Simulation summary

LAK with a full core hole on r2SCAN geometries predicts that an O atom (of a hydroxyl; neighbours In at 2.13 Å (which has 6 O), In at 2.25 Å (6 O), In at 2.34 Å (6 O); H at 1.008 Å; 1.01 Å from the defect) at interstitial H (charge +1; as a hydroxyl; nearest metals Zn at 2.2 Å, In at 2.6 Å, In at 2.7 Å, In at 2.8 Å and In at 2.9 Å) in amorphous InGaZnO_x (In/Ga/Zn molar ratio 10/1/1) (remark: such values missed their lab check; a learned potential made the glass) has a shift of the onset of the O K-edge absorption (relative to the same atom without the defect) of 2.04 eV and a shift of the centroid of the O K-edge absorption (relative to the same atom without the defect) of 1.36 eV.

LAK with a full core hole on r2SCAN geometries predicts that an O atom (neighbours Ga at 1.82 Å (which has 4 O), In at 2.11 Å (5 O), Zn at 2.18 Å (4 O), In at 2.22 Å (6 O); 1.58 Å from the defect) at an O vacancy (charge +2; the missing O was bonded to 1 In, 2 Ga and 1 Zn; nearest metals Zn at 2.0 Å, In at 2.1 Å, Ga at 2.2 Å, Ga at 2.3 Å and In at 3.7 Å) in amorphous InGaZnO_x (In/Ga/Zn molar ratio 3/1/2) (remark: such values missed their lab check; a learned potential made the glass; includes a lasting rearrangement of the glass) has a shift of the onset of the O K-edge absorption (relative to the same atom without the defect) of -0.38 eV and a shift of the centroid of the O K-edge absorption (relative to the same atom without the defect) of -0.07 eV.

LAK with a full core hole on r2SCAN geometries gives an O atom (neighbours In at 2.03 Å (which has 5 O), In at 2.19 Å (6 O), In at 2.21 Å (6 O), In at 2.22 Å (5 O); 2.58 Å from the defect) at an O vacancy (charge +2; the missing O was bonded to 4 In; nearest metals In at 1.9 Å, In at 2.3 Å, In at 2.6 Å, In at 2.8 Å and In at 3.0 Å) in amorphous In2O3 (remark: such values missed their lab check; a learned potential made the glass) a shift of the onset of the O K-edge absorption (relative to the same atom without the defect) of -0.20 eV and a shift of the centroid of the O K-edge absorption (relative to the same atom without the defect) of -0.38 eV.

r2SCAN with half a core hole predicts that an O atom (neighbours In at 2.02 Å (which has 5 O), In at 2.19 Å (6 O), In at 2.20 Å (7 O); 2.93 Å from the defect) at an O vacancy (charge +2; the missing O was bonded to 1 In and 3 Zn; nearest metals Zn at 1.8 Å, Zn at 2.4 Å, Zn at 2.5 Å, Zn at 2.9 Å and In at 3.2 Å) in amorphous In-Ga-Zn oxide (In:Ga:Zn = 5:1:6) (remark: such values missed their lab check; a learned potential made the glass) has a shift of the onset of the O K-edge absorption (relative to the same atom without the defect) of -0.48 eV and a shift of the centroid of the O K-edge absorption (relative to the same atom without the defect) of -0.21 eV.

r2SCAN with a full core hole predicts that an O atom (of a hydroxyl; neighbours Ga at 1.87 Å (which has 4 O), In at 2.13 Å (5 O); H at 1.001 Å; 1.0 Å from the defect) at interstitial H (charge +1; as a hydroxyl; nearest metals In at 2.5 Å, Ga at 2.5 Å, In at 2.6 Å, Ga at 3.0 Å and Ga at 3.0 Å) in amorphous InGaZnO_x (In/Ga/Zn molar ratio 1/2/1) (remark: such values missed their lab check; a learned potential made the glass; includes a lasting rearrangement of the glass) has a shift of the onset of the O K-edge absorption (relative to the same atom without the defect) of 1.19 eV and a shift of the centroid of the O K-edge absorption (relative to the same atom without the defect) of 1.03 eV.

LAK with a full core hole on r2SCAN geometries predicts that an O atom (of a hydroxyl; neighbours Ga at 1.93 Å (which has 4 O), In at 2.28 Å (6 O); H at 1.010 Å; 1.01 Å from the defect) at interstitial H (charge +1; as a hydroxyl; nearest metals Ga at 2.4 Å, In at 2.7 Å, Ga at 2.8 Å, In at 2.8 Å and In at 2.8 Å) in amorphous InGaZnO_x (In/Ga/Zn molar ratio 4/2/3) (remark: such values missed their lab check; a learned potential made the glass) has a shift of the onset of the O K-edge absorption (relative to the same atom without the defect) of 1.88 eV and a shift of the centroid of the O K-edge absorption (relative to the same atom without the defect) of 1.47 eV.

r2SCAN with half a core hole predicts that the O atom (of those within 4 Å) whose 1s level changes most at an O vacancy (charge 0) in amorphous In-Zn oxide (In:Zn = 1:3) (remark: such values missed their lab check; a learned potential made the glass; most sites may ionize in a larger cell; some sites aren't minima in HSE06; some sites include a lasting rearrangement of the glass) has a shift of the onset of the O K-edge absorption (relative to the same atom without the defect, mean over the 3 sites where it's bonded to 3 In and 1 Zn) of -0.56 eV, a shift of the onset of the O K-edge absorption (relative to the same atom without the defect, mean over the 8 sites where it's bonded to 1 In and 3 Zn) of -0.39 eV, a shift of the onset of the O K-edge absorption (relative to the same atom without the defect, mean over the 3 sites where it's bonded to 4 Zn) of -0.22 eV, a shift of the centroid of the O K-edge absorption (relative to the same atom without the defect, mean over 16 sites) of -0.10 eV, a shift of the centroid of the O K-edge absorption (relative to the same atom without the defect, lowest of 16 sites) of -0.37 eV and a shift of the centroid of the O K-edge absorption (relative to the same atom without the defect, highest of 16 sites) of 0.13 eV.

LAK with a full core hole on r2SCAN geometries gives an O atom (neighbours Ga at 1.82 Å (which has 4 O), Ga at 1.90 Å (4 O), In at 2.25 Å (5 O), In at 2.56 Å (7 O); 2.57 Å from the defect) at an O vacancy (charge +2; the missing O was bonded to 2 In and 1 Ga; nearest metals Ga at 2.5 Å, In at 2.5 Å, In at 2.6 Å, Ga at 2.7 Å and In at 3.4 Å) in amorphous In-Ga oxide (In:Ga = 1:1) (remark: such values missed their lab check; a learned potential made the glass) a shift of the onset of the O K-edge absorption (relative to the same atom without the defect) of -0.14 eV and a shift of the centroid of the O K-edge absorption (relative to the same atom without the defect) of -0.25 eV.

r2SCAN with half a core hole predicts that an O atom (neighbours Ga at 1.84 Å (which has 4 O), Zn at 2.19 Å (4 O), In at 2.26 Å (5 O), In at 2.35 Å (5 O); 2.91 Å from the defect) at an O vacancy (charge 0; the missing O was bonded to 2 In, 1 Ga and 1 Zn; nearest metals Ga at 1.7 Å, In at 2.0 Å, In at 2.2 Å, Zn at 2.2 Å and Zn at 3.1 Å) in amorphous InGaZnO_x (In/Ga/Zn molar ratio 2/1/1) (remark: such values missed their lab check; a learned potential made the glass; it may ionize in a larger cell) has a shift of the onset of the O K-edge absorption (relative to the same atom without the defect) of -0.30 eV and a shift of the centroid of the O K-edge absorption (relative to the same atom without the defect) of 0.01 eV.

r2SCAN with a full core hole predicts that an O atom (of a hydroxyl; neighbours Ga at 1.92 Å (which has 4 O), Ga at 1.93 Å (5 O); H at 0.968 Å; 0.97 Å from the defect) at interstitial H (charge +1; as a hydroxyl; nearest metals Ga at 2.5 Å, Ga at 2.6 Å, Ga at 2.9 Å, Ga at 3.0 Å and Ga at 3.3 Å) in amorphous Ga2O3 (a-Ga2O3) (remark: such values missed their lab check; a learned potential made the glass) has a shift of the onset of the O K-edge absorption (relative to the same atom without the defect) of 1.98 eV and a shift of the centroid of the O K-edge absorption (relative to the same atom without the defect) of 0.81 eV.

r2SCAN with half a core hole gives an O atom (neighbours Ga at 1.90 Å (which has 4 O), Zn at 1.94 Å (4 O), Zn at 1.98 Å (3 O), Zn at 2.05 Å (3 O); 3.17 Å from the defect) at an O vacancy (charge 0; the missing O was bonded to 4 Zn; nearest metals Zn at 1.5 Å, Zn at 1.8 Å, Zn at 1.9 Å, Zn at 3.2 Å and Zn at 3.3 Å) in amorphous InGaZnO_x (In/Ga/Zn molar ratio 1/1/4) (remark: such values missed their lab check; a learned potential made the glass) a shift of the onset of the O K-edge absorption (relative to the same atom without the defect) of -0.42 eV and a shift of the centroid of the O K-edge absorption (relative to the same atom without the defect) of -0.10 eV.

r2SCAN with half a core hole gives an O atom (neighbours Ga at 1.84 Å (which has 3 O), Zn at 1.95 Å (4 O), In at 2.16 Å (6 O); 3.06 Å from the defect) at an O vacancy (charge 0; the missing O was bonded to 1 In, 2 Ga and 1 Zn; nearest metals Ga at 1.7 Å, Zn at 1.8 Å, In at 2.4 Å, Ga at 2.5 Å and Ga at 3.4 Å) in amorphous InGaZnO4 of low density (5.53 g/cm³) (remark: such values missed their lab check; a learned potential made the glass) a shift of the onset of the O K-edge absorption (relative to the same atom without the defect) of -0.69 eV and a shift of the centroid of the O K-edge absorption (relative to the same atom without the defect) of 0.13 eV.

LAK with a full core hole on r2SCAN geometries gives an O atom (neighbours Ga at 1.82 Å (which has 4 O), Zn at 1.94 Å (4 O), Zn at 1.98 Å (4 O); 2.89 Å from the defect) at an O vacancy (charge +2; the missing O was bonded to 3 Ga; nearest metals Ga at 2.3 Å, Ga at 2.6 Å, Ga at 2.8 Å, Ga at 2.8 Å and Zn at 2.9 Å) in amorphous In-Ga-Zn oxide (In:Ga:Zn = 1:3:2) (remark: such values missed their lab check; a learned potential made the glass) a shift of the onset of the O K-edge absorption (relative to the same atom without the defect) of -0.02 eV and a shift of the centroid of the O K-edge absorption (relative to the same atom without the defect) of -0.21 eV.

r2SCAN with half a core hole predicts that an O atom (neighbours Zn at 1.92 Å (which has 4 O), In at 2.18 Å (6 O), In at 2.23 Å (5 O), In at 2.38 Å (3 O); 3.76 Å from the defect) at an O vacancy (charge 0; the missing O was bonded to 2 In and 1 Zn; nearest metals In at 1.7 Å, Zn at 2.0 Å, In at 2.2 Å, In at 3.1 Å and Zn at 3.8 Å) in amorphous In-Zn-O with In:Zn = 1:1 (remark: such values missed their lab check; a learned potential made the glass) has a shift of the onset of the O K-edge absorption (relative to the same atom without the defect) of -0.30 eV and a shift of the centroid of the O K-edge absorption (relative to the same atom without the defect) of -0.13 eV.

r2SCAN with a full core hole predicts that an O atom (neighbours Zn at 1.83 Å (which has 3 O), Ga at 1.85 Å (4 O), Zn at 1.95 Å (5 O); 3.48 Å from the defect) at an O vacancy (charge +2; the missing O was bonded to 1 Ga and 2 Zn; nearest metals Zn at 2.4 Å, Zn at 2.5 Å, Ga at 3.0 Å, Zn at 3.6 Å and Zn at 3.6 Å) in amorphous InGaZnO_x (In/Ga/Zn molar ratio 1/1/2) (remark: such values missed their lab check; a learned potential made the glass) has a shift of the onset of the O K-edge absorption (relative to the same atom without the defect) of -0.41 eV and a shift of the centroid of the O K-edge absorption (relative to the same atom without the defect) of 0.19 eV.

r2SCAN with a full core hole predicts that an O atom (neighbours Ga at 1.82 Å (which has 4 O), Ga at 1.84 Å (4 O), Zn at 2.12 Å (4 O); 2.24 Å from the defect) at an O vacancy (charge +2; the missing O was bonded to 1 Ga and 3 Zn; nearest metals Zn at 1.9 Å, Zn at 2.4 Å, Ga at 2.8 Å, Zn at 3.0 Å and Zn at 3.1 Å) in amorphous In-Ga-Zn oxide (In:Ga:Zn = 1:3:6) (remark: such values missed their lab check; a learned potential made the glass) has a shift of the onset of the O K-edge absorption (relative to the same atom without the defect) of -0.22 eV and a shift of the centroid of the O K-edge absorption (relative to the same atom without the defect) of -0.49 eV.